DFT results

## BaNiSn3 (I4mm, tetragonal), r2SCAN-relaxed structure
r2SCAN + spin-orbit coupling + Boltzmann transport with a constant mean free path results
remark: the same calculation in r2SCAN missed its lab check
295 K Hall concentration (unsigned, from the mean Hall coefficient): 4.73 ×10²² cm⁻³
Hall mobility per nm of mean free path at 295 K: 0.627 cm² V⁻¹ s⁻¹

## melt-quenched amorphous InGaZnO4 (quench rate 3 K/ps), In atom (bonded to 5 O; 3.41 Å from the defect) at an O vacancy holding two H (charge 0; as two H on metals; the missing O was bonded to 3 Ga; nearest metals Ga at 1.6 Å, Ga at 2.1 Å, Ga at 2.8 Å, Ga at 2.9 Å and Zn at 3.3 Å)
r²SCAN results
remark: not checked against measurements; a learned potential made the glass; includes a lasting rearrangement of the glass; with the core hole its sign may differ
initial-state ΔBE(In 1s) vs. the In mean in the defect-free film: 0.28 eV
change in the atom's initial-state In 1s binding energy on introducing the defect: -0.22 eV